Computed values

formula	space group	case	theory	volume [Å³/atom]
Pb4SSe3	Cmmm	-	PET-OMat-S (machine-learned potential)	29.3
MgZnS2	P-4m2	(001)-plane biaxial strain: +1.5%	HSE06	21.5
ZnInSnN3	Cc	-	r²SCAN	14.2
InAl3Sb3As	P3m1	(11-20)-plane biaxial strain: +2%	PBEsol	29.6
Zr3HfCN3	P4/mmm	-	PET-OMat-S (machine-learned potential)	12.2
TiPdNiAl	P-6m2	+2% biaxial strain in the (10-10) plane	EAM (force field)	16.4
Y7Ni2TeSe	Imm2	+1% [001] uniaxial strain	HSE06	25.8
CuInSn	F-43m	+2% uniaxial strain along [100]	PBEsol	21.1